First-principles data

r2SCAN+rVV10 run on otherwise clean Ge(001)-2×1, reaction NH* → N* + H* (decomposition of an adsorbed fragment; the group's H moves to a surface Ge atom that is two bonds from its site) bridging the two atoms of one dimer (Ge and Ge), 2.56 nm² cell (remark: other bonds change too; the surface rearranged as it relaxed) finished: H-Ge distance at the transition state (a bond that the reaction forms) = 1.68 Å, N-H distance at the transition state (a bond that the reaction breaks) = 1.79 Å, lower bound on the transition state's imaginary frequency = 964 cm-1